First-principles data

* CdIn4P4S in R3m, temperature: 300, grain: 20, mass of: Cd, mass: 65.4: Boltzmann equation in PET-MAD, on a structure that the potential relaxed and DFT didn't, with Cd's mass set to 65.4 mean LTC at 300 K and 20 nm grain size from BTE calculations with a machine-learned force field after changing the mass of one element 3.29 W/mK